crystal  space group  method  energy of formation [eV/atom]
CO2-III  Cmce  PBEsol+D3  -1.20